DFT results

Sr4CaCdPNBi2 (space group P4mm) was studied in PBEsol (remark: doubtful: the cell and its end members may not have kept one structure), where its formation energy referenced to the P4/mmm phases of Sr4CaCdN2Bi2 and Sr4CaCdP2Bi2 equals 18.09 meV atom⁻¹.